First-principles data

Calculations on ordered Nb₃In₀.₅Ga₀.₅ in R3̄ with DFT-r2SCAN yield a states at the Fermi level per eV per atom of its element (Nb 4d) of 1.39, a states at the Fermi level per eV per atom of its element (In 5s) of 0.035, a states at the Fermi level per eV per atom of its element (In 5p) of 0.35, a states at the Fermi level per eV per atom of its element (Ga 4s) of 0.047 and a states at the Fermi level per eV per atom of its element (Ga 4p) of 0.45.
Calculations on CaMo₃(BO₃)₄ in C2 with r²SCAN+U yield a nearest neighbours (B–O) of 1.34 Å, a nearest neighbours (Mo–O) of 2.00 Å and a nearest neighbours (Ca–O) of 2.38 Å.